Computed values

Compound, Symmetry, System, Theory, Remark, Static dielectric constant
Zn2PN3, Cmc21, "+2% biaxial strain in the (010) plane, other dimensions held", r2SCAN, -, 11.4
NaSr2LaSe4, P2/m, -1.5% biaxial strain in the (001) plane, PBEsol, -, 13.6
orthorhombic YMoN3, "Ama2, orthorhombic", "+1.5% biaxial strain in the (010) plane, other dimensions held", r2SCAN, -, 28.0
KTe, Pbam, -2.4% biaxial strain in the (001) plane, r2SCAN, -, 13.1
trigonal NaLi2InP2, "P-3m1, trigonal", -, PBEsol, doubtful: two programs disagree under PBEsol, 45.2
tetragonal LiLa2AuO2Te2, "P-4m2, tetragonal", +0.75% biaxial strain in the (001) plane, r2SCAN+D3(BJ), -, 20.0
tetragonal Al2Te5, "I4/m, tetragonal", -, r2SCAN+D4, -, 19.3
monoclinic Ca2NbN3, "C2/c, monoclinic", -, PBEsol, -, 71.1
rhombohedral Zn2AlIn3O8, "R-3m, rhombohedral", -, PBEsol, -, 11.7
monoclinic MgZn3Se2Te2, "C2, monoclinic", -, r2SCAN, -, 9.4
tetragonal ordered LiCl0.5I0.5, "I-42d, tetragonal", -1.5% biaxial strain in the (001) plane, r2SCAN, -, 5.0
CaCdOS, P63mc, on the lattice of CaCdOSe, SG4, -, 13.6
trigonal LiScTe2, "P3m1, trigonal", -, PBEsol, doubtful, 17.8
In2Al5As4P3, R3m, +1% biaxial strain in the (0001) plane, r2SCAN, -, 11.0
tetragonal Cs2SiCl5Br, "I4mm, tetragonal", -, r2SCAN, -, 5.2
monoclinic Li2CaI4, "C2/m, monoclinic", -, r2SCAN+D3(BJ)-ATM, -, 5.8
orthorhombic Ga5AlN6, "Pmm2, orthorhombic", -, PBEsol, -, 10.1
triclinic InPS3Se, "P1, triclinic", -1.5% uniaxial strain along [001], PBEsol, -, 10.2
tetragonal SrCdSn2P4, "I-4, tetragonal", -, r2SCAN, doubtful, 13.8
orthorhombic K2Li2TiSe4, "C222, orthorhombic", +0.75% shear strain between [100] and [001], r2SCAN, -, 10.7
orthorhombic MgGeZn2SO3, "Pmm2, orthorhombic", -, PBEsol, -, 11.8
rhombohedral BiTlF6, "R-3, rhombohedral", -, r2SCAN, doubtful: it relaxed to a cell whose proportions differ from the given one's by over 8%, 10.8
orthorhombic Cs2PdF3Cl, "Amm2, orthorhombic", -, PBEsol, -, 5.8
AuSbO4, C2/c, -, PBEsol, -, 8.1